First-principles data

1. LaIrP (space group I41md): HSE density of states N(E) averaged over approximately EF ± 0.2 eV 0.427 states/eV per atom
2. rhombohedral Ta2BeNb3 (space group No. 166): HSE formation energy 0.12 eV/atom
3. NiGeO3 (space group R3c), on the lattice of NiSnO3: HSE net magnetic moment μ 0.40 Bohr magnetons per atom
4. rhombohedral SrNiF6 (space group No. 166): vdW-DF2 computed Eg 1.24 eV
5. Mg5ZnS2Te4 (space group P3m1), +2.4% biaxial strain in the (0001) plane: r²SCAN lowest optical-branch frequency at the BZ center (negative for an imaginary mode) 26.10 cm-1
6. rhombohedral In7PAs6 (space group No. 160), at 2 GPa: HISS+SOC volume 26.7 Å³ per atom
7. Rh4AlGaSi4 (space group C2/m): BLYP density of states N(E) averaged over approximately EF ± 0.4 eV 0.244 states/eV per atom
8. trigonal Ru2Al3 (space group No. 164): GGA-PBEsol density of states N(E) averaged over approximately EF ± 0.2 eV 0.374 states/eV per atom, isotropically averaged Drude plasma energy 3.783 eV, basal-plane Drude plasma energy ħω_p 4.068 eV, (ρλ)_avg over directions 19.14 10⁻¹⁶ Ω m², (ρλ)_ab 16.95 10⁻¹⁶ Ω m², out-of-plane (c-axis) ρλ product 25.79 10⁻¹⁶ Ω m²
9. InGa4P2As3 (space group R3m), at 4 GPa: GGA-PBEsol (remark: without LO-TO splitting) top zone-centre optical mode 389 cm-1
10. rhombohedral Lu2AsBi (space group No. 166), under biaxial strain of +2.4% in the (0001) plane: HSE volume 27.1 Å³ per atom
11. GaB3N2Sb2 (space group Imm2): r2SCAN+D3(BJ) density of states N(E) averaged over approximately EF ± 0.2 eV 0.193 states/eV per atom
12. tetragonal LiAgGa2Te4 (space group No. 121): GGA-PBEsol computed lowest direct band-gap energy E_dir 0.314 eV
13. ZnGa2SnN4 (space group I-4): HSE computed Eg 1.95 eV
14. monoclinic Ba4ZnCuO6 (space group No. 12): r²SCAN (remark: doubtful) reciprocal of the direction-averaged inverse hole effective mass 2.155 m0
15. A15 Ta3Au (space group No. 223), under biaxial strain of +1% in the (001) plane: r²SCAN lowest optical-branch frequency at the BZ center (negative for an imaginary mode) 71.44 cm-1
16. PdAuCuSn (space group P-1): PET-MAD-S 1.6 (machine-learned potential) largest normal-mode wavenumber at the simulation cell's Brillouin-zone center 183.0 cm-1